Calculations on Te substituting for I (site 2 of 2) in Na5BrI4 in I4/mmm (1 in 12) with DFT-PBEsol yield a substitutional energy of 2.76 eV. With DD-RSH-CAM, we obtain for neutral antisite Si on the Ge sublattice (SiGe) in rhombohedral GeSi11 in R3, #146 (48-atom host supercell) a calculated largest E_g near the Fermi energy of 0.879 eV and a calculated E_gap (HOMO-LUMO) of 0.879 eV. With PET-MAD-S 1.6 (machine-learned potential), we obtain for orthorhombic intermetallic MgY3Ir3Zn2 in Amm2, #38 a volume per atom of 19.4 Å3/atom. Calculations on a (111)-oriented surface of cubic scandium indium nitride (Sc6In2N) in Fm-3m, #225 (20.6 Å slab) with PET-MAD-S 1.6 (machine-learned potential) yield a surface formation energy of 1.31 J m-2.